Calculated properties

Compound	Case	Method	Remark	Result
RuCp2 adsorbed on Al-terminated RuAl(100) precovered with 6.2 CH3 per nm²	1.61 nm² cell	rev-vdW-DF2	this method missed its lab check on clean surfaces	binding energy to the surface (negative if bound) -0.67 eV; coverage-induced change in adsorption energy from the clean surface (positive if weaker) -0.13 eV
β-Si₃N₄	carbon–germanium complex (C_Si–Ge_Si), charge +1, spin 1/2, about C1 symmetry, nucleus: N with 3 Si at 1.74 to 1.75 Å, 2.79 Å from the atom with the most spin	PBEsol on HSE06 geometries	-	a_iso(¹⁴N) 4.78 MHz; ¹⁴N anisotropic hyperfine constant b (A∥ = a + 2b) 4.65 MHz; ¹⁴N nuclear quadrupole coupling constant -1.58 MHz; site spin magnetisation (Voronoi-cell integration) 0.086 electrons
surface reaction CH₃C(CH₂)NH₂_ads → CH₃C(CH)NH₂_ads + H_ads on single-crystal Pt(111)	-	RPBE//rev-vdW-DF2	-	reaction barrier measured from the adsorbed reactant 1.03 eV; E_TS relative to the gas-phase reactant 0.34 eV
O vacancy near the Al₂O₃/As-terminated GaAs(001) interface	2.5 Å into the amorphous Al2O3 from interface 1, the upper As-terminated (001) face of GaAs against Al2O3, total charge +1, reaction: H in the O vacancy → the vacancy + H on a nearby anion	r²SCAN	one path at one site in one model; not checked against measurements	barrier for the forward reaction 2.15 eV
hexagonal La₂O₃	substitutional vanadium impurity at the lanthanum site, spin-polarized, total moment 0 μB at charge state +2 and 1 μB at charge state +1	DD-r2SCAN + one-dimensional multiphonon theory with HSE06 coupling	from an extrapolated curve; other routes probably dominate; depends on where the coupling is taken; such values missed their lab check badly, and real capture can be far faster	direct MPE electron capture cross section at 300 K (initial charge +2) 2.5e-20 cm²
a-HfO₂/a-SiO₂ MIM structure (TiN(001) electrodes, added O dose of 1.7 × 10¹⁴ atoms/cm²)	Ti atom (bonded to 5 N at 2.07 to 2.12 Å and 1 O at 2.08 Å; bonded to the added O; 2.2 Å into the electrode from the electrode's outer plane against the amorphous HfO2) at O on N's site (in the electrode's outer plane against the amorphous HfO2) in a stack	PBEsol ΔSCF on r2SCAN geometries	atoms' shifts narrowly missed their lab check; one small model of the interface; the stack has a lower, rebuilt form	Ti 2p core-level shift relative to the same atom in the defect-free structure 0.10 eV; Ti 2p core-level shift in the initial-state approximation, with respect to the same atom in the absence of the defect 0.15 eV; final-state contribution to the Ti 2p core-level shift relative to the same atom without the defect -0.05 eV
a-In-Ga-O (cation ratio In:Ga = 1:1)	O atom (bonded to 2 In and 1 Ga at 1.91 to 2.13 Å), non-defective cell, melt-quench realization 5	r2SCAN with semicore states	such values missed their lab check; a learned potential made the glass	¹⁷O quadrupole coupling C_Q (eQV_zz/h) 5.96 MHz
a-Ga-Zn-O (cation ratio Ga:Zn = 1:5)	O atom (neighbours Ga at 1.84 Å (which has 4 O), Zn at 1.90 Å (4 O), Zn at 1.98 Å (4 O)), quenched sample no. 2, free of defects, convolved with a 1 eV broadening function, energies calibrated on the observed peak of ZnO	r2SCAN with half a core hole	such values missed their lab check; a learned potential made the glass	leading-edge position of the O K-edge XAS at σ_abs = 0.25 Mb 532.02 eV; center of mass of the O K-edge XAS spectrum between 528 and 548 eV 538.74 eV; X-ray energy at which the O K-edge absorption has its only peak 537.1 eV